{"formula": "N_O defect in melt-quenched amorphous InGaZnO₄ (quench rate: 270 K/ps)", "case": "O site, original bond lengths 1.93 Å (Zn), 2.06 Å (In), 2.13 Å (In)", "xc": "DFT (r2SCAN)", "remark": "a learned potential made the glass; not checked against measurements, and a related check on crystals missed; one site in one model", "O vacancy filling energy relative to ½N₂ (q = 0 empty, q = -1 filled, EF at the CBM, negative if exothermic) [eV]": 1.48, "O vacancy filling energy relative to ½N₂ (q = +2 empty, q = -1 filled, EF at the CBM, negative if exothermic) [eV]": 2.13}